bare copper (110) facet, etch step SF6(g) → 2 F (each on 2 Cu) + SF4 (on 1 Cu), where the SF4 is held only through its F, with no bond from its S to the surface (SF6 breaking its S-F bond), 1.08 nm² slab cell by rev-vdW-DF2//r2SCAN+rVV10 (remark: not checked against measurements) -> E(TS) − E(adsorbed state) 0.01 eV, apparent activation barrier relative to the separated reactants -0.15 eV, reverse barrier 2.80 eV, overall barrier (largest rise from any state to a later one) 0.01 eV
diamond cubic Si (Fd-3m), Te-vacancy complex (V_Si–Te_Si), charge -1, spin 1/2, about Cs symmetry, nucleus: Si with 4 Si at 2.36 Å, 4.01 Å from the atom with the most spin, mean of 2 alike by r2SCAN on HSE06 geometries (remark: the isotropic part lacks core polarization) -> Si-29 contact hyperfine constant -13.3 MHz, anisotropic HF interaction constant b for ²⁹Si (defined by A∥ = a + 2b) -2.42 MHz
*Nb(CH3)Cl2 → *NbCl2 + *CH3 on the Si-terminated (10-12) facet of NbSi2 by harmonic transition-state theory on RPBE//rev-vdW-DF2 (remark: the surface itself rearranges) -> base-10 logarithm of the forward reaction rate constant in s⁻¹ at 200 °C 7.5, base-10 logarithm of the forward reaction rate constant in s⁻¹ at 300 °C 8.5, base-10 logarithm of the forward reaction rate constant in s⁻¹ at 400 °C 9.2, log10 of the reverse reaction rate per site in s⁻¹ at unit coverages and 300 °C 8.3
Σ19 (331)[1-10] symmetric tilt grain boundary in rock-salt TiN by r2SCAN + Landauer transport (remark: this method missed its lab check on pure metals' clean boundaries; may not be converged) -> spin-up areal resistance 1.73 fΩ m², RA of the spin-down channel alone 1.90 fΩ m²
single Mo atom on Se-deficient freestanding monolayer InSe, one Se atom removed from the top surface by r2SCAN+rVV10 (remark: this method missed its lab check) -> maximum binding energy over all sites, relative to the free atom (positive = bound) 4.34 eV, adsorption energy at the most stable site relative to bulk Mo, negative if more stable than the bulk 1.65 eV, energy of the lowest-energy site referenced to the adatom on the pristine sheet -3.46 eV
aqueous cleavage of the Si-O bond of Si(OH)3-OC2H5 (a cluster model of deposited SiO2) by HF2⁻, associative pathway, 3 additional explicit waters, etchant concentration 1 mol/L by PBE0-D3(BJ)/SMD//B3LYP-D4 (remark: this method missed its lab check; in ωB97M-V/SMD it lies below a neighboring minimum, so is no barrier from that side) -> relative Gibbs energy of TS3 (Si-O scission, 25 °C, separated reactants = 0) 27.0 kJ/mol
oxygen vacancy (V_O) in the vicinity of the Si4O5N2/Si(001) interface, 3.4 Å from interface 2 in a-Si4O5N2, coordinated by 2 Si by TASK (remark: one site in one model; shallow levels aren't counted) -> Fermi-level-independent charge state within the band gap of Si 0.00 e
clean Si0.25Ge0.75(001)-(2×1) strained to Si (−3.0%), reaction PH3(g) → PH2* + H* (dissociative adsorption) at the two atoms of one dimer (bare Si and bare Si), in-plane supercell area 2.36 nm² by transition-state theory on RPBE//r2SCAN+rVV10 (remark: r2SCAN+rVV10 missed its lab check on barriers; one random arrangement of the alloy) -> log10 of the number of barrier crossings per second per free site from the gas at 1 Torr, 300 °C 1.0, log10 of the number of barrier crossings per second per free site from the gas at 1 Torr, 400 °C 1.2, log10 of the number of barrier crossings per second per free site from the gas at 1 Torr, 500 °C 1.3, log10 of the surface reaction rate constant in s⁻¹, starting from the adsorbed state, at 300 °C 7.3, log10 of the surface reaction rate constant in s⁻¹, starting from the adsorbed state, at 400 °C 8.0, log10 of the surface reaction rate constant in s⁻¹, starting from the adsorbed state, at 500 °C 8.6
alpha-quartz SiO2, N replacing O complexed with Al replacing Si (N_O–Al_Si), charge 0, spin 1, about C1 symmetry, nucleus: O with 2 Si at 1.59 to 1.62 Å, 2.68 Å from the atom with the most spin by DD-PBE0 on HSE06 geometries -> isotropic hyperfine parameter a for ¹⁷O -1.37 MHz, b(¹⁷O) in A∥ = a + 2b -2.61 MHz, electric quadrupole interaction constant eQV_zz/h of O-17 -5.39 MHz, integrated spin magnetization in the atom's Voronoi volume 0.029 electrons
4H-SiC (P63mc), O interstitial complexed with As replacing Si (O_i–As_Si), 4H polytype, charge 0, spin 1/2, on the quasi-cubic site of Si, about C1 symmetry, nucleus: Si with 4 C at 1.88 to 1.89 Å, 2.73 Å from the atom with the most spin by PBEsol on HSE06 geometries (remark: this charge is never the stable one; probably depends on the cell's size) -> integrated spin magnetization in the atom's Voronoi volume 0.044 electrons
a-InGaZnO4 functionalized with OH at 6.9 groups/nm², surface O atom (bonded to Ga, and to Si of the adsorbate; 0.4 Å above the adsorbate-free surface's top heavy atom) beside the adsorbed product of the step O-H* + SiMe3(NMe2) → O-SiMe3* + HNMe2, coverage = 0.86/nm2 by r2SCAN ΔSCF on r2SCAN+rVV10 geometries (remark: its lab check passed, but had no case like this; one small patch, and a learned potential made the glass; the surface is metastable, as it has a lower form; the product may have lower forms) -> O 1s binding energy (referenced to the vacuum level of the adsorbate-free surface, calibrated to one measured line) 535.51 eV, O 1s binding energy shift relative to the substrate peak 0.96 eV, O 1s BE shift from the substrate line (initial-state part only) -0.21 eV, screening component of the substrate-referenced oxygen 1s binding-energy shift 1.17 eV
polar o-phase (Pca21) ZrO2 (011) film with 8 layers of metal ions and vacuum on both sides, c is the polar axis, O adatoms bound as peroxide, 3 per 38 Å² on each surface by r2SCAN+rVV10 (remark: not checked against measurements) -> fraction of the bulk polar displacement present at the slab centre, along the bulk polar direction 53 %, magnitude of the in-plane cation off-centering relative to the anions at the slab center 0.166 Å, polar displacement Δz (cation minus anion) in the central layers of the slab, toward the positive surface 0.050 Å
(0001) surface of β-Si3N4 with NH2 and NH coverages of 6.0 and 6.0 nm⁻², Cl atom (in Cl3H2NTa; bonded to Ta; one of 3 alike) of the adsorbed product of the step N-TaCl4* + NH3 → N-TaCl3(NH2)* + HCl (earlier: TaCl5 binds at N-H and loses Cl as HCl), coverage = 0.67/nm2 by PBEsol ΔSCF on r2SCAN+rVV10 geometries (remark: not checked against measurements; the product may have lower forms) -> ΔEB(Cl 2p3/2) vs. the mean for inequivalent Ta-bound Cl in TaCl5(g) -3.46 eV
gas-phase dissociation OEt → HCHO + CH3, parent molecule: ethoxyl radical by ωB97M-V//ωB97X-D3(BJ) (remark: not checked against measurements; a structure keeps a stray imaginary mode) -> bond dissociation energy (BDE) at 0 K 0.61 eV
InP (F-43m), iron on an indium site at an antiphase domain boundary lying on (110), after in-plane rigid-body translation from the ideal configuration, in the 0 charge state by DFT-r2SCAN (remark: an electronic state is unsure; a structure wasn't relaxed in its final electronic state) -> Bader charge of Fe at the site nearest the fault plane 0.64 e, dNN(Fe), site closest to fault plane 2.329 Å, iron Bader net charge away from the fault (bulk-like site) 0.96 e, nearest-neighbor distance of Fe far from the fault 2.376 Å, relaxation volume at a bulk-like site far from the fault plane -13.3 Å³
two-atom system of uncharged C and Mo in free space, lowest state found, E(AB) − E(A) − E(B) by scalar-relativistic Hartree-Fock (remark: not checked against measurements) -> pair interaction energy at an interatomic distance of 0.9 Å 61.72 eV, pair interaction energy at an interatomic distance of 1 Å 35.11 eV, pair interaction energy at an interatomic distance of 1.1 Å 19.30 eV, pair interaction energy at an interatomic distance of 1.2 Å 10.18 eV, pair interaction energy at an interatomic distance of 1.3 Å 4.986 eV, pair interaction energy at an interatomic distance of 1.4 Å 2.150 eV
a-In-Zn-O (cation ratio In:Zn = 1:3), O vacancy (charge +1; the missing O was bonded to 1 In and 3 Zn; nearest metals Zn at 1.6 Å, In at 2.1 Å, Zn at 2.1 Å, Zn at 2.5 Å and Zn at 3.1 Å) by LAK on r2SCAN geometries (remark: not checked against measurements; a learned potential made the glass; it may ionize in a larger cell; this form is never the stable one in HSE06) -> square root of the second central moment of the full EPR spectrum due to In, Ga and H hyperfine interactions 24.6 mT, overall ESR hyperfine broadening from In, Ga and H nuclei (standard deviation σ, single dominant nucleus excluded) 14.4 mT, PR_spin (fraction of cell, ≈150 atoms) 0.089
perovskite-structured BaZrO3, coherently strained (001) film, biaxial ε∥ = -2%, I4/mcm symmetry by DFT (LDA) (remark: not checked against measurements) -> total-energy difference (strained minus stress-free cell) 46.8 meV per formula unit, average in-plane stress σ_avg (> 0 for tension) -6.0 GPa
SiGe (F-43m) with P on 6.25% of the Ge sites (1.5×10²¹ cm⁻³), ordered alloy, periodic array of neutral dopants, at the undoped r2SCAN lattice, site symmetry -43m by DFT-r2SCAN (remark: not checked against measurements) -> mean nearest-neighbour distance of phosphorus 2.352 Å, off-centre displacement of phosphorus 0.00 Å, mean NN distance dNN of the replaced atom (undoped host) 2.402 Å
LaNiO3(001)/Pca2_1-ZrO2(001)/LaNiO3(001) heterostructure in short circuit with NiO2 electrode termination at both interfaces, 8 cation planes thick, cubic perovskite LaNiO3 strained to fit the film, abrupt single-domain model, polarization counted from cubic fluorite, at the interface that the polarization points away from by r2SCAN+rVV10 (remark: not checked against measurements; the electrode is strained by up to 5.7%; an electrode reconstructed) -> N_contacts/A for Zr(film)–Ni(electrode) 15.0 per nm², length of the shortest contact between zirconium in the film and nickel in the electrode 3.15 Å, average Zr(film)–Ni(electrode) bond length 3.37 Å
the reaction SiClOCH(CH2N(CH3)2)(CH3)* → SiOCH(CH2N(CH3)2)(CH3)* + Cl* on Si-terminated NiSi2(111) by rev-vdW-DF2 (remark: this method missed its lab check) -> ETS − EIS, with the adsorbed reactant as initial state 0.25 eV
a-Ga-Zn-O (cation ratio Ga:Zn = 1:2), O atom (bonded to 1 Ga and 3 Zn; to 1 Ga and 2 Zn without the defect; 2.78 Å from the defect) at an O vacancy holding two H (charge 0; as two H on metals; the missing O was bonded to 2 Ga and 1 Zn; nearest metals Ga at 1.8 Å, Zn at 2.0 Å, Zn at 2.5 Å, Zn at 2.6 Å and Zn at 3.5 Å) by DFT-r2SCAN (remark: such values missed their lab check; a learned potential made the glass; includes a lasting rearrangement of the glass) -> ¹⁷O quadrupole coupling C_Q (eQV_zz/h) 2.69 MHz, EFG asymmetry parameter η 0.82
gaseous CFI, name: fluoroiodomethylene by r2SCAN-D4//ωB97X-D3(BJ) (remark: not checked against measurements) -> EA_v 1.25 eV, electron affinity (adiabatic) 1.76 eV, vertical detachment energy of the anion 2.13 eV
the reaction C2H5* → CH3CH* + H* on Mo(111) by rev-vdW-DF2 (remark: not checked against measurements) -> ΔE of reaction with adsorbates at infinite separation -0.02 eV